First-principles data

Calculations on Ca₂Ge₃Y₃ (space group P6₃/mcm) with r2SCAN yield a largest site-resolved magnetic moment of 0.08 Bohr magnetons, a saturation magnetisation μ_0M_s of 0.05 T, a magnitude of the spin polarisation P at the Fermi energy of 38 % and an energy gain of the FM state over the most stable alternative spin configuration of 34 meV per magnetic atom.
Calculations on Li₂MnNiO₄ (space group I-4m2) with r2SCAN+U yield a largest site-resolved magnetic moment of 3.04 Bohr magnetons, a saturation magnetisation μ_0M_s of 0.86 T, a magnitude of the spin polarisation P at the Fermi energy of 100 % and an energy gain of the FM state over the most stable alternative spin configuration of 5 meV per magnetic atom.